Calculated properties

| crystal | space group | system | functional | remark | ionization energy [eV] |
|---|---|---|---|---|---|
| corundum-type In2S3(10-11) | - | 8.2 Å film | PW91 | - | 6.77 |
| InCuO2(11-20) | R3m | 3.5 Å film | vdW-DF-cx | - | 5.13 |
| Mo3Se2S4 | - | nanosheet | HSE03 | - | 5.99 |
| HfS2 | P63/mmc | nanosheet, 4 layers | PBE+D3(BJ) | - | 6.27 |
| SnScSbTe4 | - | sheet | LAK | doubtful | 4.08 |
| 2H-Ge(10-10) | - | 3.5 Å film, hydrogen-capped | PBEsol | - | 4.80 |
| ZnHfO3 | R3c | (11-20) surface, 10.6 Å film | PBE | - | 6.51 |
| GeSi7 | Cmm2 | (010) surface, 4.7 Å film, hydrogen-capped | LDA | - | 5.21 |